Calculated properties

Calculations on Ge replacing Cu at the coincidence interface between the Al-terminated (001) face of θ-phase CuAl₂ and a graphene bilayer (one solute atom per 1.08 nm², matched at 3:20 surface cells, rotated by 15°, graphene strained by 3.5% and -0.4%) with r2SCAN+rVV10 (remark: not checked against measurements; an idealized interface, with no sites tried inside the graphene) yield an E_seg^FS, substitutional solute from bulk CuAl₂ to the CuAl₂ fracture surface (negative = bound) of -0.36 eV.